Simulation summary

BaZnSi (space group P6₃/mmc); r²SCAN; ρλ product along [001]: 114.8 10⁻¹⁶ Ω m²
TaPtZn₂ (space group P4mm); HSE06; cell volume per atom: 15.2 Å³ per atom
LaPt2Sn2 (space group I4/mmm); r²SCAN; cell volume per atom: 22.8 Å³ per atom
LaRuBN (space group P4/nmm); HSE06 (remark: doubtful: it includes the strain energy of another functional's geometry); ΔE_f: -0.96 eV atom⁻¹
Ag₂ScBO₄ (space group I4̄), +2.4% shear strain between [100] and [001]; r²SCAN; calculated smallest direct gap: 1.779 eV
Mg₂CdHgZn₂Te₆ (space group P2), +1.2% biaxial strain in the (001) plane; vdW-DF-cx; calculated electronic band gap: 0.43 eV
ordered AlP₀.₅As₀.₂₅Sb₀.₂₅ (space group P4̄2m); PET-OMAD-S (machine-learned potential); Voigt–Reuss–Hill shear modulus: 35.86 GPa; Young's modulus (Voigt–Reuss–Hill average): 91.78 GPa; C11: 102.6 GPa; C12: 54.26 GPa; C13: 52.77 GPa; C33: 100.5 GPa
Co₃Pt₆CuNi₂ (space group C2/m); EAM (force field); cell volume per atom: 12.8 Å³ per atom
Al₃P₂As (space group Pmm2); GFN1-xTB (tight binding) (remark: without LO-TO splitting); highest optical phonon frequency at Γ: 416 1/cm
Cs₂OsO₂F₄ (space group C2/m); r2SCANh; calculated smallest direct gap: 2.708 eV
Sc₃CoIn₂ (space group P4/mmm); PBEsol+SOC; near-Fermi-level density of states (DOS, window half-width ≈ 0.2 eV): 0.526 states/eV per atom; maximum site-projected spin moment: 0.812 Bohr magnetons; maximum magnitude of the site-projected orbital moment: 0.038 Bohr magnetons
Mn₂CoNi₉ (space group P3̄m1); MACE-MPA-0 (machine-learned potential); cell volume per atom: 11.3 Å³ per atom
ordered CuS₀.₅Te₀.₅ (space group P4̄m2), +0.8% biaxial strain in the (100) plane; PBEsol+DMFT; largest long-lived d-shell local moment in the paramagnetic state: 0.012 Bohr magnetons; maximum instantaneous local moment of a d shell: 0.425 Bohr magnetons; quasiparticle mass renormalisation: 1.010
AgCuZnGeTe₄ (space group I4̄), -1.5% biaxial strain in the (001) plane; r2SCAN+SOC; near-Fermi-level density of states (DOS, window half-width ≈ 0.2 eV): 0.063 states/eV per atom
ordered LiZnAs₀.₅P₀.₅ (space group Cm); HSE06; ΔE_f: -0.59 eV atom⁻¹
CaTlInBr₄ (space group Cm); r²SCAN; effective mass of electrons: 0.55 m_e
ZrNbV₄ (space group F4̄3m), +0.5% uniaxial strain along [111]; PBEsol; wavenumber of the lowest-lying optical phonon at the Brillouin zone centre (negative if imaginary): 172.0 1/cm
ZrSn₃S₇Se (space group R3m), on the lattice of TiSn3S7Se; r²SCAN; mean nearest-neighbour distance: 2.580 angstrom; mean distance between the zirconium site and the 6 closest atoms: 2.570 angstrom
BaMgZrSe₄ (space group P4/nbm), +2.4% biaxial strain in the (001) plane, other dimensions held; PET-OMat-S (machine-learned potential); strain energy per atom: 5.560 meV atom⁻¹; average in-plane stress (σ_xx + σ_yy)/2 (tensile > 0): 1.062 GPa
Sc3Pd2Zn (space group P4/mmm); HSE06 (remark: without LO-TO splitting); highest optical phonon frequency at Γ: 272 1/cm
Cs₂PdTe₂ (space group Immm); WC; directionally averaged hole effective mass (harmonic mean): 0.626 m_e
monoclinic GaTe (space group C2/m), +4.5% uniaxial strain along [010], other dimensions held; HSE06+D3(BJ); calculated smallest direct gap: 1.349 eV [measured: unstrained GaTe (C2/m): band gap 1.66 eV (298 K)]
TaMo₅ (space group Cmmm), at 15 GPa; r²SCAN; cell length a: 4.408 angstrom; unit-cell edge length b: 9.357 angstrom; cell length c: 4.414 angstrom; crystal density: 12.05 g cm⁻³; mean nearest-neighbour distance: 2.690 angstrom; shortest bond length from Mo to its first coordination sphere: 2.677 angstrom
ordered PdSe₀.₇₅S₁.₂₅ (space group P3m1); HSE06+D3(BJ); cell volume per atom: 17.0 Å³ per atom